| crystal | space group | case | theory | remark | result | experiment |
|---|---|---|---|---|---|---|
| V<sub>2</sub>CrGaO<sub>6</sub> | R3 | Pb<sub>V</sub> (site 1 of 2), 1-in-8 replacement | HSE06 | doubtful: it includes the strain energy of another functional's geometry | substitution energy 6.81 eV | - |
| GaS | R-3m | Mo<sub>Ga</sub>, 1-in-14 replacement | TASK | - | net μ<sub>spin</sub> per cell 1 Bohr magnetons; largest single-site spin moment (m<sub>max</sub>) 0.857 Bohr magnetons | - |
| Ni<sub>4</sub>Zn | I4/m | (1 1 0) surface, t<sub>film</sub> = 3.9 Å | PBEsol+SOC | - | workfunction 4.53 eV | - |
| MgPt<sub>6</sub>Ga | P4/mmm | Cu<sub>Pt</sub> (next to 4 Mg and 8 Pt), 1-in-24 replacement | r2SCAN | - | N(E) within ~0.4 eV of E<sub>F</sub> 0.631 states/eV per atom | - |
| Ru<sub>4</sub>Bi<sub>7</sub>Pb | Cm | - | r2SCAN | - | average nearest-neighbor distance around Bi (CN = 6) 3.002 Å; average nearest-neighbor distance around Pb (CN = 6) 3.030 Å | - |
| Ti<sub>6</sub>PdAu | Pm-3 | Li<sub>Pd</sub>, 1-in-4 replacement | r2SCAN | - | cell parameter a 5.073 Å; average bond length at the dopant site (12 nearest neighbors) 2.878 Å; change in cell volume per atom 0.603 % | - |
| EuF3 | Pnma | - | PBEsol | - | largest single-site spin moment (m<sub>max</sub>) 5.984 Bohr magnetons | - |
| ordered Ga<sub>0.6</sub>Al<sub>0.4</sub>P<sub>0.8</sub>Sb<sub>0.2</sub> | R3m | - | r2SCAN+SOC | - | computed band-gap energy 0.15 eV | - |
| HfSi<sub>2</sub> | P6<sub>2</sub>22 | (11-20) surface, t<sub>film</sub> = 10.6 Å | LDA | - | computed band-gap energy 0.00 eV | bulk HfSi2 (Cmcm): band gap 0 eV (metallic, no gap) |
| Sc<sub>2</sub>TiMnSi<sub>2</sub> | P-4m2 | - | PBEsol+SOC | - | N(E) within ~0.2 eV of E<sub>F</sub> 0.943 states/eV per atom; largest single-site spin moment (m<sub>max</sub>) 1.401 Bohr magnetons; max. abs. orbital moment on a single atom 0.016 Bohr magnetons | - |
| AgCuBiO<sub>4</sub> | Imma | neutral Bi<sub>Cu</sub>, 28-atom cell, μ<sub>i</sub> = μ<sub>i</sub>(pure element) | GAM | doubtful: it includes the strain energy of another functional's geometry | defect formation energy 0.06 eV | - |
| ordered Mg<sub>0.5</sub>Cd<sub>0.5</sub>Te | Pmc2<sub>1</sub> | (1 1 0) surface, t<sub>film</sub> = 11.9 Å | HSE12s | - | conduction band minimum below the vacuum level 3.42 eV | - |